DFT results

At the PBEsol on r²SCAN+rVV10 geometries level, a substrate-free ZrO2 film 6 cation layers thick, cut parallel to the (110) plane of the tetragonal P42/nmc crystal (indexed on a 3.6 × 3.6 × 5.2 Å cell, with 1 NH3 taken up on each face per 26 Å² cell) (remark: not checked against measurements; the bare film is only metastable; it may have no barrier to the lower form; only metastable) shows an energy change from the bare film (per NH3 taken up, negative if favorable) of -1.107 eV.

At the PBEsol on r²SCAN+rVV10 geometries level, a freestanding (100)-oriented Hf0.5Zr0.5O2 thin film 6 cation layers thick, cut from the ferroelectric orthorhombic Pca2_1 phase (polar axis c, Hf and Zr in alternate planes, with 2 × (O replaced by 2 F) on each face per 26 Å² cell) (remark: not checked against measurements; the bare film is only metastable) shows an energy change from the bare film (per O replaced by 2 F, taking up HF and giving off H2O, negative if favorable) of -2.045 eV.